DFT results

compound & symmetry & case & functional & remark & result \\
\hline
SiO$_2$(101) (α-cristobalite, single SiOH: 4.9 nm⁻²) & - & surface O atom (bonded to Si, and to Si of the adsorbate; level with the adsorbate-free surface's top heavy atom) beside the adsorbed product of the step O-SiMe2(NMe2)* + H2O2 → O-SiMe2(OOH)* + HNMe2 (earlier: SiMe2(NMe2)2 binds at O-H and loses NMe2 as HNMe2), 0.61 nm⁻² coverage & r²SCAN ΔSCF on r²SCAN+rVV10 geometries & its lab check passed, but had no case like this; the product may have lower forms & E$_B$(O 1s) (adsorbate-free surface E$_{vac}$ = 0, calibrated to one experimental line) 537.72 eV; O 1s core-level shift with respect to the substrate line -0.25 eV; O 1s CLS in the initial-state approximation, relative to the substrate peak -0.26 eV; final-state (screening) contribution to the O 1s binding energy shift from the substrate line 0.01 eV \\
clean Si(001)-2x1, rebonded SB-stepped & - & reaction GeH4(g) → GeH3* + H* (dissociative adsorption) at two neighbouring rebonded atoms at a step's foot (bare Si and bare Si), 4.73 nm² slab cell & transition-state theory on rev-vdW-DF2//r²SCAN+rVV10 & r2SCAN+rVV10 missed its lab check on barriers; other bonds change too; the steps were kept buckled, though a level form with spins is lower in some methods & log10 of the rate constant in s⁻¹ from the adsorbed state at 400 °C 10.6; log10 of the rate constant in s⁻¹ from the adsorbed state at 600 °C 10.9; log10 of the rate constant in s⁻¹ from the adsorbed state at 800 °C 11.1; log10 of the rate constant in s⁻¹ from the adsorbed state at 1000 °C 11.3 \\
bare Mo(110) & - & reaction MoOF4 → MoOF3* + F* at a full inhibitor layer of bis(dimethylamino)dimethylsilane (bound by SiMe2(NMe2)2 → SiC6H17N2* + ½ H2; 2.0 per nm²), 1.54 nm² cell, gas at 10 Pa & transition-state theory on rev-vdW-DF2//r²SCAN+rVV10 & not checked against measurements; its electronic state is in doubt; the inhibitors move aside, over an unknown barrier; the product can fall back, so it assumes a further step that takes 1 s; with estimated vibrations & log10(net TOF / s⁻¹) at 250 °C, without competing reactions 1.7; log10(net TOF / s⁻¹) at 400 °C, without competing reactions 1.4; log10(net TOF / s⁻¹) at 550 °C, without competing reactions 1.1 \\
a-InGaZnO$_4$ obtained at a quenching rate of 270 K ps⁻¹ & - & In atom (bonded to 5 O; 3.66 Å from the defect) at an O vacancy (charge 0; the missing O was bonded to 1 In and 2 Ga; nearest metals Ga at 1.4 Å, Ga at 1.5 Å, In at 2.3 Å, In at 3.3 Å and In at 3.7 Å) & LAK on r²SCAN geometries & such values missed their lab check, which had only other elements; a learned potential made the glass; includes a lasting rearrangement of the glass & ¹¹⁵In quadrupole coupling C_Q (eQV_zz/h) 225 MHz \\
a single Ru adatom on Co(0001) with Ag in a quarter of its top layer & - & - & transition-state theory on r²SCAN+rVV10 with RPBE's prefactor & not checked against measurements; the added element's arrangement is assumed & single-path hopping rate in the most favorable direction at 25 °C 2.2e-05 s⁻¹; single-path hopping rate in the most favorable direction at 100 °C 0.062 s⁻¹; single-path hopping rate in the most favorable direction at 250 °C 530 s⁻¹; single-path hopping rate in the most favorable direction at 400 °C 80000 s⁻¹ \\
hydroxylated monoclinic HfO2(-111), with 2.3 terminal OH and 2.3 bridging OH per nm² & - & C atom (in C7H9Ru; bonded to 3 C and Ru) of the adsorbed product of the step O-H* + Ru(EtCp)2 → O-Ru(EtCp)* + EtCpH, coverage 0.76 per nm² & HSE06 ΔSCF on r²SCAN+rVV10 geometries & not checked against measurements; the product may have lower forms & core-level C 1s binding-energy shift (relative to C bonded to 3 C and Ru in gaseous Ru(EtCp)2) 0.27 eV \\
Al(Me-amd) adsorbed on Ru(10-15) & - & Me-amd: N,N'-dimethylacetamidinate & r²SCAN+rVV10//rev-vdW-DF2 & the same calculation in rev-vdW-DF2 missed its lab check & formation energy relative to Al(s), CH$_4$(g), NH$_3$(g) and H$_2$(g) 0.59 eV \\
hydroxylated bixbyite In$_2$O$_3$(111) surface with 3.4 bridging OH groups per nm² & - & C atom (in C9H24HfN3; bonded to 2 H, N and C; one of 3 alike) of the adsorbed product of the step O-H* + Hf(NEtMe)4 → O-Hf(NEtMe)3* + HNEtMe, 0.56 nm⁻² coverage & r²SCAN ΔSCF on r²SCAN+rVV10 geometries & its lab check passed, but had no case like this; the product may have lower forms & E$_B$(C 1s) (adsorbate-free surface E$_{vac}$ = 0, calibrated to one experimental line) 289.38 eV \\
an isolated pair of neutral As and Re atoms & - & lowest electronic state found, spin-unrestricted & scalar-relativistic r²SCAN & - & number of spin-up minus spin-down electrons with the atoms 2 Å apart 2 \\
amorphous indium gallium zinc oxide with an atomic ratio of In:Ga:Zn = 3:1:1 & - & O atom (bonded to 2 In, 1 Ga and 1 Zn; to 2 In and 1 Zn without the defect; 1.64 Å from the defect) at an O vacancy holding one H (charge -1; as H on metal; the missing O was bonded to 2 In and 1 Zn; nearest metals Ga at 1.1 Å, Zn at 1.8 Å, Zn at 2.0 Å, In at 3.3 Å and Zn at 3.4 Å) & HSE06 on r²SCAN geometries & such values missed their lab check; a learned potential made the glass; it may ionize in a larger cell; metals trap two of the electrons, and in HSE06 such forms are almost never as stable as charge +1 & ¹⁷O quadrupole coupling constant (C_Q) -2.75 MHz \\
iridium monosilicide & Pnma, orthorhombic & O$_\text{i}$ center, a further low-energy site, O surrounded by 2 Si and 1 Ir, offset 1.39 Å from the closest undisplaced Si position & PBEsol on rescaled r²SCAN geometries & not checked against measurements & energy relative to the most stable r2SCAN site (O with 1 Si and 3 Ir neighbors) excluding zero-point energy -0.14 eV \\
Si(001) with an overlayer of SiO$_2$ (model 3) & - & Si dangling bond (backed by three O) (charge +1; 3.3 Å into the amorphous SiO2 from the interface; nearest its centre are Si at 0.0 Å, O at 1.5 Å and O at 1.6 Å) in a stack & PBEsol on HSE06 geometries & atoms' shifts narrowly missed their lab check; one small model of the interface & change in O 1s binding energy on introducing the defect (initial-state model, single-atom value, 3rd highest among 3 kinds of site 4.0 Å from the defect centre) 0.57 eV; initial-state O 1s core-level shift (CLS) in binding energy due to the defect for a single atom at 4.0 Å from its centre (2nd highest in value of 3 inequivalent sites there) 0.64 eV; defect-induced O 1s BE shift without final-state effects (one atom 4.0 Å from the defect center, maximum signed value of the 3 site types there) 0.86 eV; defect-induced initial-state ΔE$_B$(O 1s) for one atom at a distance of 4.1 Å from the defect center 0.87 eV \\